ZB InP, point defect La_In; r²SCAN+rVV10 (remark: this charge state isn't settled); nearest-neighbor La-P distance (charge state 0): 2.77 angstrom; lanthanum displacement from the lattice site in the 0 charge state: 0.42 angstrom